Computed values

crystal  symmetry  system  method  E_surf [J/m2]
FeCoSi2  P21  (011) surface  DFT (r2SCAN)  2.23
Mn2Co11Pt7  P-1  (001) surface  DFT (r2SCAN)  1.63